Computed values

Within HSE06+D3, C$_{2}$Cl$_{4}$N$_{3}$P (No. 63) (at a pressure of 1.5 GPa) is found to have a maximum distance from P to its first-shell neighbors of 1.607 angstrom and a relative volume variation of -11.31 %. Ga3In3P2Sb4 (Cm) (-3% biaxial strain in the (001) plane) was studied in GGA-PBEsol, where its maximum distance from P to its first-shell neighbors equals 2.581 angstrom and its out-of-plane strain normal to (001) equals 1.786 %.